wurtzite AlN, nitrogen-site sulfur paired with aluminum-site silicon (S(N)–Si(Al)), charge +1, spin 1/2, about Cs symmetry, nucleus: Al with 4 N at 1.88 to 1.91 Å, 3.17 Å from the atom with the most spin, mean of 2 alike; r2SCAN on HSE06 geometries; quadrupole coupling eQVzz/h of ²⁷Al: 2.26 MHz; net spin on the atom (in its Voronoi cell): 0.011 electrons
alpha-Al2O3 in #167, aluminum-site calcium paired with aluminum-site hafnium (Ca(Al)–Hf(Al)), charge +2, spin 1, about C1 symmetry, nucleus: Al with 6 O at 1.79 to 2.16 Å, 5.86 Å from the atom with the most spin; r2SCAN on HSE06 geometries; quadrupole coupling eQVzz/h of ²⁷Al: -6.95 MHz; net spin on the atom (in its Voronoi cell): -0.005 electrons